r2SCAN+rVV10 with HSE06 band edges predicts that SbI3/Bi2Te2S bilayer (remark: this method failed a lab check: barrier for holes) has a barrier height for holes going from Bi2Te2S to SbI3 of 0.852 eV.

r2SCAN+rVV10 with HSE06 band edges predicts that MoSi2N4/BiTeCl bilayer (remark: unreliable, as it has next to no gap; this method failed a lab check: barrier for holes) has a barrier height for holes going from BiTeCl to MoSi2N4 of -1.247 eV.

r2SCAN+rVV10 with HSE06 band edges predicts that BiBrTe/BiTeBr bilayer (remark: this method failed a lab check: barrier for holes) has a barrier height for holes going from BiTeBr to BiBrTe of -1.036 eV.

r2SCAN+rVV10 with HSE06 band edges predicts that WSe2/PbBi2Te4 bilayer (remark: this method failed a lab check: barrier for holes) has a barrier height for holes going from PbBi2Te4 to WSe2 of -0.269 eV.

r2SCAN+rVV10 with HSE06 band edges gives PbFI/PbI2 bilayer (remark: this method failed a lab check: barrier for holes) a barrier height for holes going from PbI2 to PbFI of 0.104 eV.

r2SCAN+rVV10 with HSE06 band edges gives SnS2/BiTeI bilayer (remark: this method failed a lab check: barrier for holes) a barrier height for holes going from BiTeI to SnS2 of 1.057 eV.

r2SCAN+rVV10 with HSE06 band edges predicts that BiBrTe/In2Se3-tet bilayer (remark: this method failed a lab check: barrier for holes) has a barrier height for holes going from In2Se3-tet to BiBrTe of 0.367 eV.

r2SCAN+rVV10 with HSE06 band edges gives GeBi2Te4/MoSeTe bilayer (remark: this method failed a lab check: barrier for holes) a barrier height for holes going from MoSeTe to GeBi2Te4 of 0.243 eV.

r2SCAN+rVV10 with HSE06 band edges predicts that In2Se3-oct/PbI2 bilayer (remark: this method failed a lab check: barrier for holes) has a barrier height for holes going from PbI2 to In2Se3-oct of 0.081 eV.

r2SCAN+rVV10 with HSE06 band edges gives BiI3/PbI2 bilayer (remark: this method failed a lab check: barrier for holes) a barrier height for holes going from PbI2 to BiI3 of 0.016 eV.

r2SCAN+rVV10 with HSE06 band edges predicts that WSi2N4/BiTeCl bilayer (remark: unreliable, as it has next to no gap; this method failed a lab check: barrier for holes) has a barrier height for holes going from BiTeCl to WSi2N4 of -1.518 eV.

r2SCAN+rVV10 with HSE06 band edges predicts that PbI2/BiOI bilayer (remark: this method failed a lab check: barrier for holes) has a barrier height for holes going from BiOI to PbI2 of -0.014 eV.